Computed values

Crystal & Space group & Functional & Magnetic moment [μB per atom] \\
\hline
Cl2 In1 O1 Sc1 & Cmcm & r²SCAN+rVV10 & 0.00 \\
Au4 Na1 Sr1 & F$\bar{4}$3m & r2SCAN & 0.00 \\
ZnIn2Se4 & P63mc & HSE06+D3 & 0.00 \\
Ni1 Sc3 Si3 W2 & Amm2 & PBE & 0.00 \\
Li1 Lu1 S2 & R$\bar{3}$m & HSE06 & 0.00 \\
CaSc2O4 & Pnma & HSE06 & 0.00 \\
Ag1 Sc1 Se2 & P$\bar{4}$2$_1$m & r2SCAN & 0.00 \\
Ca2 Cs3 I7 & I4/mmm & r²SCAN+rVV10 & 0.00 \\
Ga1 Mg2 & Pnma & r2SCAN & 0.00 \\
Na1 P1 Pt1 & P$\bar{6}$m2 & PBEsol & 0.00 \\
Ba2Ag2O & P-3m1 & r2SCAN & 0.00 \\
B1 Li1 Th1 & P$\bar{6}$2m & PBE & 0.00 \\
BaZnSb & P3m1 & r²SCAN+rVV10 & 0.00 \\
Ge1 In1 Te1 & R$\bar{3}$m & r²SCAN+rVV10 & 0.00 \\
C4 Mo2 Sc1 Ti1 & P$\bar{3}$m1 & PBEsol & 0.00 \\
tetragonal perovskite strontium stannate & - & r2SCAN & 0.00 \\
CsBrF & P4/mmm & r2SCAN & 0.00 \\
Ca1 La1 Na1 Te3 & Imm2 & r2SCAN & 0.00 \\
geikielite (magnesium titanate) & R$\bar{3}$ & HSE06 & 0.00 \\
Cl1 Cs1 O6 Sb4 & P6/mmm & r²SCAN+rVV10 & 0.00 \\
AcAu2 & P6/mmm & r2SCAN & 0.00 \\
Ag1 Cs2 F6 Ga1 & P$\bar{3}$m1 & r²SCAN+rVV10 & 0.00 \\
C1 Cu2 N4 Sr3 & P$\bar{4}$m2 & r2SCAN & 0.00 \\
Be1 F6 K2 Mg1 & Fm$\bar{3}$m & r2SCAN & 0.00 \\